At the r²SCAN+rVV10 level, YInTe2 (C2/m) shows a hole mass (at 11° from the normal to the bc plane) of 0.22 m_e, a hole mass (along b) of 0.55 m_e and a hole mass (at 11° from c) of 1.2 m_e.